## Cs3Rb2AuBi2 (R-3m)
DFT-PBEsol results
electron effective mass m*: 0.15 m_0